Computed values

Crystal  Space group  Case  Method  Remark  Result
isolated Sb adatom on the bare InP(110) surface  -  -  rev-vdW-DF2  the same calculation in r2SCAN+rVV10 missed its lab check on barriers  lowest hopping diffusion barrier 0.283 eV; hopping diffusion barrier along the second easiest direction 1.030 eV
amorphous In-Zn-O with In:Zn = 1:5  -  Zn atom (neighbours O at 1.89, 1.90 and 1.91 Å; nearest metal Zn at 2.85 Å; 3.72 Å from the defect) at an O vacancy (charge +2; the missing O was bonded to 1 In and 3 Zn; nearest metals Zn at 1.7 Å, Zn at 1.9 Å, Zn at 2.5 Å, In at 2.7 Å and Zn at 3.3 Å)  r²SCAN  such values missed their lab check; a learned potential made the glass; includes a lasting rearrangement of the glass  ⁶⁷Zn quadrupole coupling constant (C_Q) 51.6 MHz; quadrupole asymmetry parameter η 0.11
Si₃H₈* → SiH₃SiH₂SiH₂* + H* step on a NiSi(111) slab with Ni/Si termination and 1.3 iPr-amd per nm² already adsorbed  -  1.54 nm² cell, iPr-amd: N,N'-diisopropylacetamidinate  harmonic transition-state theory on r2SCAN+rVV10//rev-vdW-DF2  the same calculation in rev-vdW-DF2 missed its lab check on clean surfaces' barriers; getting through the layer probably has a higher barrier  300 °C reverse rate constant per site at unit coverages, log10(k/s⁻¹) 1.2; decadic logarithm of the reactive sticking coefficient at 300 °C in the absence of blocking by the layer -0.1
a-SiO₂ slab with a surface OH concentration of 4.1 per nm²  -  reaction (O)2ZrCl2* + H2O → (O)2ZrCl(OH)* + HCl (co-reactant's ligand exchange; following O-H* + ZrCl4 → O-ZrCl3* + HCl and then O-H* + O-ZrCl3* → (O)2ZrCl2* + HCl; the grafted Zr is bonded to two O and one OH of the surface), A_cell = 1.45 nm²  r2SCAN+rVV10  not checked against measurements; includes a rearrangement of the surface; one patch of a glass that a learned potential made  E_ads before reaction (negative = bound) -1.10 eV
hydroxylated bixbyite Y₂O₃(111) with 3.1 bridging OH/nm²  -  reaction O-H* + Ti(NMe2)4 → O-Ti(NMe2)3* + HNMe2 (first ligand exchange), in-plane supercell area 1.94 nm²  transition-state theory on ωB97M-V//r2SCAN+rVV10  r2SCAN+rVV10 missed its lab check on barriers; a higher saddle may lie on the way; other bonds change too  log10 of the rate constant in s⁻¹ from the adsorbed state at 100 °C -3.7; log10 of the rate constant in s⁻¹ from the adsorbed state at 200 °C -0.1; log10 of the rate constant in s⁻¹ from the adsorbed state at 300 °C 2.2; log10 of the rate constant in s⁻¹ from the adsorbed state at 400 °C 3.8
hydroxyl-covered (0001) face of alpha-Al₂O₃ with 15.3 bridged OH groups/nm²  -  band of the O-H stretch of weakly hydrogen-bonded OH bonded to two Al (the 3rd highest in wavenumber of 3 such; one mode per cell) at the reacting site after the step Ru(dmbd)(CO)3 → Ru(dmbd)(CO)2* + CO (dmbd = 2,3-dimethylbutadiene), 1.4 nm² per periodic cell  PBEsol  the product may have lower forms  ⟨d⟩ of the stretching bonds 0.979 Å
first intermediate in the aqueous cleavage of the Si-N bond of Si(OH)F2-NHSiH3 (a cluster model of silicon nitride) by F⁻ with NH4⁺  -  3 further explicit waters, etchant at 1 mol/L, its parts already together, associative path; at this point: adduct  ωB97M-V/SMD//B3LYP-D4  -  Wiberg index of the scissile Si–N bond to the leaving group 0.73; intrinsic atomic orbital partial charge on the central silicon atom 1.95 e; net atomic charge of the leaving N from IAO population analysis -1.19 e
NbSi2  P6222  free-standing 0.82 nm diameter [10-10] nanowire, 30 atoms per repeat, as Nb10Si20  r²SCAN  magnetic here, unlike the bulk, perhaps spuriously  average bond length change upon relaxation from the ideal cut -1.8 %; maximum transverse internuclear separation d_max in the wire 7.0 Å